Q: What does RPBE on r2SCAN geometries give for an Pd atom inserted into amorphous TiN (relaxed from the largest voids, mean over sites) (remark: the same calculation in r2SCAN missed its lab check; a learned potential made the glass; the glass settled further at some sites; single hops understate the barrier to diffusion)?
A: The minimum single-hop barrier is 1.98 eV and the E_sol at the TS of the minimum-barrier hop (vs. bulk Pd) is 2.23 eV.

Task: estimate the PBEsol on r2SCAN geometries result for an Ru atom inserted into amorphous Mo₂C (relaxed from the largest voids, mean over sites) (remark: the same calculation in r2SCAN missed its lab check; a learned potential made the glass; single hops understate the barrier to diffusion).
Answer: minimum single-hop barrier 2.33 eV and E_sol at the TS of the minimum-barrier hop (vs. bulk Ru) 3.13 eV

Q: What does PBEsol on r2SCAN geometries give for an Rh atom inserted into amorphous Ru₇₀Ta₃₀ (relaxed from the largest voids, mean over sites) (remark: the same calculation in r2SCAN missed its lab check; a learned potential made the glass; other atoms move most in some hops; single hops understate the barrier to diffusion)?
A: The minimum single-hop barrier is 1.86 eV.

Q: What does r2SCAN give for an Cu atom inserted into amorphous Ta₄₀W₃₅Si₂₅ (relaxed from the largest voids, mean over sites) (remark: this method missed its lab check; a learned potential made the glass; other atoms move most in some hops; the glass settled further at some sites; single hops understate the barrier to diffusion)?
A: The minimum single-hop barrier is 1.24 eV and the E_sol at the TS of the minimum-barrier hop (vs. bulk Cu) is 1.65 eV.

Q: What does RPBE on r2SCAN geometries give for an Ag atom inserted into amorphous Ti₃₈B₂₅N₃₇ (relaxed from the largest voids, mean over sites) (remark: the same calculation in r2SCAN missed its lab check; a learned potential made the glass; single hops understate the barrier to diffusion)?
A: The minimum single-hop barrier is 1.15 eV and the E_sol at the TS of the minimum-barrier hop (vs. bulk Ag) is 3.18 eV.

Q: What does RPBE on r2SCAN geometries give for an Ru atom inserted into amorphous Ta₅₀C₂₅N₂₅ (relaxed from the largest voids, mean over sites) (remark: the same calculation in r2SCAN missed its lab check; a learned potential made the glass; the glass settled further at some sites; single hops understate the barrier to diffusion)?
A: The minimum single-hop barrier is 1.85 eV and the E_sol at the TS of the minimum-barrier hop (vs. bulk Ru) is 2.29 eV.

Q: What does RPBE on r2SCAN geometries give for an extra Re atom in amorphous TaN (relaxed from the largest voids, mean over sites) (remark: the same calculation in r2SCAN missed its lab check; a learned potential made the glass; the glass settled further at some sites; single hops understate the barrier to diffusion)?
A: The minimum single-hop barrier is 1.84 eV and the E_sol at the TS of the minimum-barrier hop (vs. bulk Re) is 3.33 eV.

Q: What does PBEsol on r2SCAN geometries give for an Nb atom inserted into amorphous Ta₃₆Si₁₄N₅₀ (relaxed from the largest voids, mean over sites) (remark: the same calculation in r2SCAN missed its lab check; a learned potential made the glass; the glass settled further at some sites; some hops end in hardly any well; single hops understate the barrier to diffusion)?
A: The minimum single-hop barrier is 1.51 eV and the E_sol at the TS of the minimum-barrier hop (vs. bulk Nb) is 0.89 eV.

Task: estimate the PBEsol on r2SCAN geometries result for an Ta atom inserted into amorphous W₄N (relaxed from the largest voids, mean over sites) (remark: the same calculation in r2SCAN missed its lab check; a learned potential made the glass; single hops understate the barrier to diffusion).
Answer: minimum single-hop barrier 2.81 eV and E_sol at the TS of the minimum-barrier hop (vs. bulk Ta) 2.99 eV

Task: estimate the RPBE on r2SCAN geometries result for an extra Ir atom in amorphous W2N (relaxed from the largest voids, mean over sites) (remark: the same calculation in r2SCAN missed its lab check; a learned potential made the glass; the glass settled further at some sites; single hops understate the barrier to diffusion).
Answer: minimum single-hop barrier 1.66 eV and E_sol at the TS of the minimum-barrier hop (vs. bulk Ir) 1.99 eV

Q: What does RPBE on r2SCAN geometries give for an Y atom inserted into amorphous TiN (relaxed from the largest voids, mean over sites) (remark: the same calculation in r2SCAN missed its lab check; a learned potential made the glass; the glass settled further at some sites; single hops understate the barrier to diffusion)?
A: The minimum single-hop barrier is 1.56 eV and the E_sol at the TS of the minimum-barrier hop (vs. bulk Y) is 0.72 eV.

Task: estimate the r2SCAN result for an Rh atom inserted into amorphous Ti₄₂C₁₇N₄₁ (relaxed from the largest voids, mean over sites) (remark: this method missed its lab check; a learned potential made the glass; single hops understate the barrier to diffusion).
Answer: minimum single-hop barrier 1.09 eV and E_sol at the TS of the minimum-barrier hop (vs. bulk Rh) 1.34 eV

Q: What does PBEsol on r2SCAN geometries give for an Ir atom inserted into amorphous W₃₆Si₁₄N₅₀ (relaxed from the largest voids, mean over sites) (remark: the same calculation in r2SCAN missed its lab check; a learned potential made the glass; other atoms move most in some hops; the glass settled further at some sites; single hops understate the barrier to diffusion)?
A: The minimum single-hop barrier is 1.15 eV and the E_sol at the TS of the minimum-barrier hop (vs. bulk Ir) is 1.61 eV.

Q: What does r2SCAN give for an Cu atom inserted into amorphous W₂C (relaxed from the largest voids, mean over sites) (remark: this method missed its lab check; a learned potential made the glass; other atoms move most in some hops; the glass settled further at some sites; single hops understate the barrier to diffusion)?
A: The minimum single-hop barrier is 2.15 eV and the E_sol at the TS of the minimum-barrier hop (vs. bulk Cu) is 2.99 eV.

Q: What does RPBE on r2SCAN geometries give for an Au atom inserted into amorphous Cu₅₀Ta₅₀ (relaxed from the largest voids, mean over sites) (remark: the same calculation in r2SCAN missed its lab check; a learned potential made the glass; single hops understate the barrier to diffusion)?
A: The minimum single-hop barrier is 1.25 eV.

Q: What does r2SCAN give for an Cu atom inserted into amorphous Ta₂N (relaxed from the largest voids, mean over sites) (remark: this method missed its lab check; a learned potential made the glass; the glass settled further at some sites; single hops understate the barrier to diffusion)?
A: The minimum single-hop barrier is 1.67 eV and the E_sol at the TS of the minimum-barrier hop (vs. bulk Cu) is 1.67 eV.

Task: estimate the RPBE on r2SCAN geometries result for an extra Si atom in amorphous Ru70Ta30 (relaxed from the largest voids, mean over sites) (remark: the same calculation in r2SCAN missed its lab check; a learned potential made the glass; other atoms move most in some hops; single hops understate the barrier to diffusion).
Answer: minimum single-hop barrier 1.04 eV

Task: estimate the r2SCAN result for an extra Cu atom in amorphous Ti47N33O20 (relaxed from the largest voids, mean over sites) (remark: this method missed its lab check; a learned potential made the glass; the glass settled further at some sites; single hops understate the barrier to diffusion).
Answer: minimum single-hop barrier 0.77 eV and E_sol at the TS of the minimum-barrier hop (vs. bulk Cu) 2.38 eV

Task: estimate the r2SCAN result for an extra Cu atom in amorphous Cu50Ta50 (relaxed from the largest voids, mean over sites) (remark: this method missed its lab check; a learned potential made the glass; single hops understate the barrier to diffusion).
Answer: minimum single-hop barrier 0.92 eV

Q: What does r2SCAN give for an Rh atom inserted into amorphous TaB₂ (relaxed from the largest voids, mean over sites) (remark: this method missed its lab check; a learned potential made the glass; other atoms move most in some hops; single hops understate the barrier to diffusion)?
A: The minimum single-hop barrier is 1.88 eV and the E_sol at the TS of the minimum-barrier hop (vs. bulk Rh) is 1.83 eV.

Task: estimate the PBEsol on r2SCAN geometries result for an extra Na atom in amorphous Ru50Ta50 (relaxed from the largest voids, mean over sites) (remark: the same calculation in r2SCAN missed its lab check; a learned potential made the glass; single hops understate the barrier to diffusion).
Answer: minimum single-hop barrier 1.66 eV

Task: estimate the PBEsol on r2SCAN geometries result for an Al atom inserted into amorphous Mo₂C (relaxed from the largest voids, mean over sites) (remark: the same calculation in r2SCAN missed its lab check; a learned potential made the glass; some hops end in hardly any well; other atoms move most in some hops; single hops understate the barrier to diffusion).
Answer: minimum single-hop barrier 1.66 eV and E_sol at the TS of the minimum-barrier hop (vs. bulk Al) 2.50 eV

Q: What does PBEsol on r2SCAN geometries give for an W atom inserted into amorphous W₂N (relaxed from the largest voids, mean over sites) (remark: the same calculation in r2SCAN missed its lab check; a learned potential made the glass; the glass settled further at some sites; single hops understate the barrier to diffusion)?
A: The minimum single-hop barrier is 1.58 eV and the E_sol at the TS of the minimum-barrier hop (vs. bulk W) is 1.86 eV.

Task: estimate the PBEsol on r2SCAN geometries result for an Si atom inserted into amorphous Ti₃₅Al₁₅N₅₀ (relaxed from the largest voids, mean over sites) (remark: the same calculation in r2SCAN missed its lab check; a learned potential made the glass; single hops understate the barrier to diffusion).
Answer: minimum single-hop barrier 1.60 eV and E_sol at the TS of the minimum-barrier hop (vs. bulk Si) 1.78 eV